| compound | symmetry | case | method | remark | result |
|---|---|---|---|---|---|
| γ-TeO2 | - | applied [010]–[001] shear of +1.5% | optB88-vdW | doubtful: it relaxed to a cell whose proportions differ from the given one's by over 8% | energy relative to the unstrained cell 0.563 meV/atom; shear stress 0.765 GPa |
| In2Al3As3P2 | R3m | (0001) plane strained biaxially by +0.5% | DFT (r2SCAN) | - | energy relative to the unstrained cell 0.594 meV/atom; mean in-plane stress, positive in tension 0.788 GPa |
| HfZrSe3Te | P3m1 | (0001) plane strained biaxially by +2% | r2SCAN+rVV10 | - | energy relative to the unstrained cell 7.910 meV/atom; mean in-plane stress, positive in tension 2.301 GPa |
| cubic BAs | F-43m | -3% uniaxial strain along [001] | PET-MAD-S 1.6 (machine-learned potential) | - | energy relative to the unstrained cell 8.203 meV/atom; uniaxial stress, positive in tension -6.415 GPa |